r²SCANh gives ZnBe₃Se₄ [#8] (no spin) a formation energy per atom of -0.93 eV/atom.

r²SCAN gives SrMg₂N₂ [#164] a formation energy per atom of -0.87 eV/atom.

r²SCAN predicts that HfZr₇Si₁₀Se₂ [#38] has a formation energy per atom of -0.93 eV/atom.

r²SCAN predicts that Co₃Ni₃Pt₈ [#12] has a formation energy per atom of -0.10 eV/atom.